First-principles data

compound	space group	functional	remark	highest Γ-point phonon frequency [cm⁻¹]
SrTa2O6	Pnma	r2SCAN	without LO-TO splitting	911